Simulation summary

| Crystal | Space group | Case | Theory | Remark | Result |
|---|---|---|---|---|---|
| amorphous Ga-Zn-O with Ga:Zn = 1:1 | - | O atom (bonded to 1 Ga and 3 Zn; 3.68 Å from the defect) at an O vacancy (charge +2; the missing O was bonded to 2 Ga and 2 Zn; nearest metals Ga at 1.8 Å, Ga at 2.0 Å, Zn at 2.1 Å, Zn at 2.6 Å and Zn at 3.4 Å) | HSE06 on r2SCAN geometries | such values missed their lab check; a learned potential made the glass | ¹⁷O QCC (C_Q) -3.36 MHz |
| Al2O3/GaN(0001) | - | O vacancy with added H (charge +3; 2.7 Å into the amorphous Al2O3 from the interface at the Ga face (0001) of GaN; nearest its centre are H at 0.0 Å, O at 1.0 Å and Al at 2.3 Å) in a stack | PBEsol on HSE06 geometries | atoms' shifts narrowly missed their lab check; one small model of the interface; the glass has partly ordered; includes a wider rearrangement of the stack; atoms move off their sites; the passivant doesn't stay bonded at the defect | defect-induced ΔEB(Al 2p) (initial state, one atom 3.2 Å from the defect center, higher of 2 distinct values there) 1.02 eV; defect-induced initial-state ΔEB(Al 2p) for one atom at a distance of 3.3 Å from the defect center 0.62 eV; defect-induced initial-state ΔEB(O 1s) for one atom at a distance of 3.3 Å from the defect center 2.19 eV |
| GaN (P63mc) with Sn on 1.39% of the N sites (6.1×10²⁰ cm⁻³) | - | periodic array of neutral dopants, at the undoped r2SCAN lattice, no spin-orbit coupling | LAK on r2SCAN geometries | not checked against measurements | energy shift on doping of the lowest component of the split valence band maximum in the majority-spin channel -0.057 eV; spectral weight of the lowest component of the split valence band maximum in the majority-spin channel 82 %; change in energy with doping of the next-to-lowest level split from the top of the valence band, for majority spin 1.219 eV; VBM spectral weight in the second lowest of its split levels (majority spin) 8 % |
| Si(100)-(2×1):H,OH with one of each on every dimer and all OH along the same edge of the row | - | Hf atom (in C16H41HfN4; bonded to 4 N, and to O of the surface) of reacted Hf(NEt2)4 (turned into C16H41HfN4 (with H from the slab, on O)), 0.42 nm⁻² coverage | PBEsol ΔSCF on r2SCAN+rVV10 geometries | its lab check passed, but had no case like this; the surface is metastable, as it has a lower form; its calibration, in a metal, may not carry over; other products may be lower; less sure for a transition metal in a compound | Hf 4f7/2 binding energy (referenced to the vacuum level of the adsorbate-free surface, calibrated to one measured line) 19.83 eV |
| amorphous In-Ga-Zn oxide (In:Ga:Zn = 3:2:1) | - | O atom (bonded to 3 In and 1 Zn; 3.19 Å from the defect) at an O vacancy (charge +2; the missing O was bonded to 4 In; nearest metals In at 2.3 Å, In at 2.5 Å, In at 2.6 Å, In at 2.9 Å and In at 3.2 Å) | r²SCAN | not checked against measurements; a learned potential made the glass; without the cell's charged background, about 0.2 eV higher per unit of positive charge; with the core hole its sign may differ | initial-state chemical shift of the O 1s binding energy from its mean in the defect-free film 0.46 eV; initial-state contribution to the O 1s binding energy shift, referenced to the same atom with no defect present 0.20 eV |
| AlN in the flat-layer P6_3/mmc-type hexagonal structure (planarity imposed), with Mg on 6.25% and W on 2.08% of cation sites | - | fully relaxed Al44Mg3WN48 supercell, one special quasi-random structure | LDA | not checked against measurements | a-axis length 3.297 Å; c 4.123 Å |
| reaction Al(CH3CH(CH2)CH3)(Me-amd)* → Al(Me-amd)* + CH3CH(CH2)CH3* on Al-terminated Ni2Al3(10-11) | - | Me-amd: N,N'-dimethylacetamidinate | harmonic transition-state theory on rev-vdW-DF2 | this method missed its lab check on barriers | base-10 logarithm of the forward reaction rate constant in s⁻¹ at 200 °C -3.9; base-10 logarithm of the forward reaction rate constant in s⁻¹ at 300 °C -0.9; base-10 logarithm of the forward reaction rate constant in s⁻¹ at 400 °C 1.2; base-10 logarithm of the per-site reverse rate constant in s⁻¹ at 300 °C and unit coverages 0.6 |
| uptake of one C4H4O4 molecule by [Zr(OH)4(H2O)2](aq) to produce [Zr(C4H2O4)(OH)2(H2O)2](aq) with loss of 2 H2O | - | ligand, in any protonation state: maleate | r2SCAN-D4/SMD//B3LYP-D4 with 12 explicit outer waters | not checked against measurements, and ωB97M-V/SMD's mean absolute error on binding constants is 2.5 log units | logarithmic equilibrium constant log K at 25 °C 6.3 |
| single Cr adatom on uncoated InAs(110) | - | - | GGA-PBEsol | the same calculation in r2SCAN+rVV10 missed its lab check on barriers; the adatom is metastable, as it's lower once it enters or rearranges the surface; it may sink or react before it hops; it lies within the top layers, so is no ordinary adatom | adatom migration barrier for hopping in the most favourable direction 0.473 eV |
| HfO2 | Pca21 | Mg on Hf's site next to Ta on Hf's site, in its lowest form at each charge | r²SCAN | its two charges lie on unlike sites or axes; not checked against measurements | E(-/2-) - E_VBM 4.27 eV; d(ET − EV)/dp, -1/-2 level 20 meV/GPa; pressure coefficient of the (-1/-2) transition level relative to the conduction band, as depth below the CBM -9 meV/GPa |
| cubic ScAl | Pm-3m | vanadium-on-Sc substitution, rich limits from the elemental reference phases or the onset of spontaneous vacancy formation, neglecting secondary compound phases | r²SCAN | not checked against measurements | heat of solution of bulk vanadium at the Sc-rich limit 1.20 eV; heat of solution of bulk vanadium at the Al-rich limit 0.21 eV |
| tetragonal IrO2 | P4_2/mnm | Pd-on-O substitution (Pd(O)), rich limits from the elemental reference phases or the onset of spontaneous vacancy formation, neglecting secondary compound phases | PBEsol on r2SCAN geometries | not checked against measurements | heat of solution of bulk palladium at the Ir-rich limit 4.96 eV; heat of solution of bulk palladium at the O-rich limit 6.29 eV |
| (101) surface of α-cristobalite SiO2 with a single-silanol density of 4.9 nm⁻² | - | Si atom (in H5N2Si; bonded to 2 H and N, and to O of the surface) of the adsorbed product of the step O-SiH3* + N2H4 → O-SiH2(NHNH2)* + H2 (earlier: SiH3(NiPr2) binds at O-H and loses NiPr2 as HNiPr2), 0.61 nm⁻² coverage | r2SCAN ΔSCF on r2SCAN+rVV10 geometries | not checked against measurements; the product may have lower forms | Si 2p3/2 core-electron binding energy shift (ΔCEBE) relative to Si attached to 3 H and N in an isolated SiH3(NiPr2) molecule 1.02 eV; initial-state Si 2p3/2 core-level binding-energy shift (reference: Si bonded to 3 H and N in gaseous SiH3(NiPr2)) 1.35 eV; ΔEFS for Si 2p3/2 relative to Si bonded to 3 H and N in gaseous SiH3(NiPr2) -0.33 eV |
| amorphous In-Zn-O with In:Zn = 1:5 | - | Zn atom (bonded to 4 O; 3.79 Å from the defect) at interstitial H (charge -1; as H on metal; nearest metals Zn at 1.7 Å, Zn at 1.7 Å, Zn at 1.7 Å, Zn at 3.3 Å and Zn at 3.4 Å) | r²SCAN | not checked against measurements; a learned potential made the glass; usually not the lowest form at this charge; without the cell's charged background, about 0.2 eV higher per unit of positive charge; with the core hole its sign may differ | initial-state chemical shift of the Zn 1s binding energy from its mean in the defect-free film -0.01 eV; initial-state contribution to the Zn 1s binding energy shift, referenced to the same atom with no defect present 0.02 eV |
| beta-Si3N4 | - | Si–H complex (Si(N)–H(i)), 3-fold Si-coordinated N site, mean distance 1.74 Å, total magnetic moment 1 μB for q = +1 and 0 μB for q = 0 | r²SCAN | one charge is never the lowest (negative U); such values missed their lab check | Franck–Condon shift dFC in charge state +1, from the geometry of charge state 0 1.01 eV; electron–phonon coupling strength (Huang–Rhys factor) in charge state +1, from the geometry of charge state 0 21; effective phonon energy ħΩ in charge state +1, along the +1/0 configuration coordinate 42 meV; Franck–Condon shift dFC in charge state 0, from the geometry of charge state +1 1.37 eV; electron–phonon coupling strength (Huang–Rhys factor) in charge state 0, from the geometry of charge state +1 27; effective phonon energy ħΩ in charge state 0, along the +1/0 configuration coordinate 45 meV |
| a single Pb adatom on bare AlN(10-10) | - | - | transition-state theory on HSE06//r2SCAN+rVV10 with r2SCAN+rVV10's prefactor | the same calculation in r2SCAN+rVV10 missed its lab check on barriers; assumes that the spin changes freely along the path | single-path hopping rate in the second most favourable direction at 25 °C 2.3e-07 s⁻¹; single-path hopping rate in the second most favourable direction at 100 °C 0.0018 s⁻¹; single-path hopping rate in the second most favourable direction at 250 °C 47 s⁻¹; single-path hopping rate in the second most favourable direction at 400 °C 13000 s⁻¹ |
| monoclinic (P21/c) Hf0.5Zr0.5O2 with N on 3.12% of the anion sites and compensating vacancies on 1.56% of the O sites | - | clamped to the polar phase's (111) plane at -2% biaxial strain, in its own lowest orientation, one quasi-random Hf16Zr16O61N2 cell | r2SCAN+rVV10 | the monoclinic phase is strongly distorted | average volume per cation 34.55 Å3; average in-plane stress (positive = tensile, negative = compressive) -2.4 GPa |
| CH3N(CH3)CH2CHNCH3 on the Al-terminated (100) surface of NiAl | - | - | detailed balance with unit sticking on optB88-vdW//rev-vdW-DF2 | the same calculation in rev-vdW-DF2 missed its lab check on binding energies | base-10 logarithm of the desorption rate constant in s⁻¹ at 200 °C -16.5; base-10 logarithm of the desorption rate constant in s⁻¹ at 300 °C -10.1; base-10 logarithm of the desorption rate constant in s⁻¹ at 400 °C -5.6 |
| the reaction Al(acac)(CH3)* → Al(acac)* + CH3* on Al/Cu-terminated η2-CuAl(001) (axes b < c < a) | - | acac: acetylacetonate | RPBE//rev-vdW-DF2 | the barrier may be too low, as DFT didn't follow the whole path; a much lower path may exist | Ea from the adsorbed reactant 1.42 eV |
| wurtzite-type Ga0.67Sc0.33N(0001) capacitor with V-terminated VN(111) electrodes at zero bias | - | 8-cation-layer film, minority cations ordered in zigzag chains, rocksalt VN electrodes strained to the film lattice, monodomain | r2SCAN+rVV10 | not checked against measurements | mean out-of-plane polar cation–anion off-centring in the bulk material 0.58 Å |
| NbAl3 | I4/mmm | In migration by the vacancy mechanism, on Al's site, paired with a vacancy of Al, rich limits set by the pure elements or spontaneous vacancies, ignoring other compounds | r²SCAN | this method missed its lab check; diffusion in real samples may be far faster | activation energy for diffusion including vacancy formation in the niobium-rich limit 2.66 eV; activation energy for diffusion including vacancy formation in the aluminum-rich limit 3.30 eV |
| gaseous AgBr | - | name: silver monobromide | binary-encounter-Bethe (BEB) theory on G0W0 levels//ωB97X-D3(BJ) | not checked against measurements | total ionization cross section at an incident electron energy of 10 eV 0.229 Å²; total ionization cross section at an incident electron energy of 12 eV 1.27 Å²; total ionization cross section at an incident electron energy of 15 eV 2.91 Å²; total ionization cross section at an incident electron energy of 20 eV 5.37 Å²; total ionization cross section at an incident electron energy of 30 eV 8.30 Å²; total ionization cross section at an incident electron energy of 50 eV 10.3 Å² |
| rhombohedral BaTiO3 | R3m | Ir on Ba's site, with the pure elements as reservoirs | rev-vdW-DF2 with HSE06 band edges | not checked against measurements | formation energy (EF = Eg/2) 8.50 eV; q minimizing the formation energy E_f(q) at EF = Eg/2 above the VBM 1 e |
| β-ZrF4(100) with one added ZrF4 unit | - | reaction Zr* + NMe3(g) → Zr(NMe3)* at the added Zr atom (originally bonded to 6 F), 1.54 nm² cell | HSE06-D3(BJ)//r2SCAN+rVV10 | not checked against measurements | ligand uptake energy (negative = exothermic) -1.45 eV |